First-principles data

IrRu5 (P-62m, no. 189), (10-10) facet, d_slab = 16.2 Å / r2SCAN+SOC / γ_surf: 3.7 J/m2
Sn5Ge9Si2 (Cm), neutral Sn vacancy (site 5 of 5), 48-atom cell / HSE03 / density of states N(E) averaged over approximately E_F ± 0.4 eV: 0.151 states/eV per atom
HfNiRu5Zn (Amm2, no. 38) / PBEsol / atomic volume: 14 A^3/atom
Ca2Pd6Sn (P-3m1, no. 164) / r2SCAN+D3(BJ)+SOC / density of states N(E) averaged over approximately E_F ± 0.2 eV: 0.358 states/eV per atom
Au2GaSb (I-42d, no. 122), (110) facet, d_slab = 6.4 Å / rMS-RPBEl / density of states N(E) averaged over approximately E_F ± 0.2 eV: 0.355 states/eV per atom
MgAlScCd (I4/mmm) / r²SCAN / calculated bandgap energy: 0.0 eV
C3Ti3V (Cmcm, no. 63), (001) facet, d_slab = 6.5 Å / r²SCAN / density of states N(E) averaged over approximately E_F ± 0.2 eV: 0.463 states/eV per atom
CdPb2SeTe2 (P-3m1, no. 164), Bi_Te defect, 1 out of 8 / SCAN (remark: doubtful: it includes the strain energy of another functional's geometry) / substitution energy E_sub: 1.5 eV
AlNi4Zn (C2/m, no. 12) / HSE06 (remark: doubtful: it includes the strain energy of another functional's geometry) / E_form: -0.2 eV per atom
Fe3Si4 (C2/m, no. 12), (001) facet, d_slab = 4.4 Å / PBEsol / γ_surf: 2.0 J/m2
MoAl2 (Cmcm), (001) surface, 5.5 Å film / r²SCAN / workfunction: 4.3 eV
Al3CoCu2 (P3m1, no. 156), (11-20) facet, d_slab = 6.8 Å / PBEsol / density of states N(E) averaged over approximately E_F ± 0.2 eV: 0.594 states/eV per atom / largest single-site spin moment (m_max): 1.095 Bohr magnetons
In2NbO8V (Amm2, no. 38) / PET-MAD-S 1.6+D3(BJ) (machine-learned potential) / atomic volume: 14 A^3/atom
Al3As4Ga2P (R3m, no. 160) / HSE06 / lattice parameter along the a axis: 3.989 Å / length of lattice vector c: 48.82 Å
Cd4S2SeTe (Amm2) / PET-OMat-S (machine-learned potential) / atomic volume: 29 A^3/atom
CCs (P31m, no. 157), neutral C_i defect, 36-atom supercell, C-rich conditions / r2SCAN-L (remark: doubtful: it includes the strain energy of another functional's geometry) / ΔE_f: 0.9 eV
CaMoO6Te (P-421m, no. 113) / HSE06+BSE / ground-state direct-exciton binding energy: 0.798 eV / optical gap (lowest bright exciton): 3.591 eV / onset of the high-absorption region (α ≥ 10/μm): 3.455 eV / reflectivity R(λ = 589 nm): 15.60 % / 589 nm refractive index: 2.305
LaSiZn (P63/mmc, no. 194), neutral V_La defect (site 2 of 2), supercell of 36 atoms / r²SCAN / average outward displacement of the defect's nearest neighbors: 0.023 Å / maximum change in position of a host atom: 0.107 Å
L12 Fe3Pt, (311) facet, d_slab = 5.5 Å / r2SCAN+rVV10 / density of states N(E) averaged over approximately E_F ± 0.2 eV: 0.673 states/eV per atom / near-E_F spin polarization: -53.24 % / largest single-site spin moment (m_max): 3.308 Bohr magnetons
Ag2CdGeTe4 (Fmm2, no. 42) / PET-MAD-S 1.6+D3(BJ) (machine-learned potential) / atomic volume: 32 A^3/atom
BaIrRhCu (R3m) / HSE06 (remark: doubtful: it includes the strain energy of another functional's geometry) / E_form: -0.2 eV per atom
Al4Ge2La2Ni (I4/mmm, no. 139), (101) facet, d_slab = 4.1 Å / HSE06 / density of states N(E) averaged over approximately E_F ± 0.2 eV: 0.719 states/eV per atom
InMg2Ni3 (P63/mmc, no. 194), (11-20) facet, d_slab = 7.6 Å / r2SCAN+rVV10 / density of states N(E) averaged over approximately E_F ± 0.2 eV: 0.624 states/eV per atom
AuCdRbS2 (Pcca, no. 54), neutral V_S defect, supercell of 40 atoms / HSE06 / calculated maximum bandgap in the neighbourhood of the Fermi energy: 2.689 eV / calculated electronic gap between occupied and empty levels: 2.689 eV; vs experiment: undoped AuCdRbS2 (orthorhombic): band gap = 2.81 eV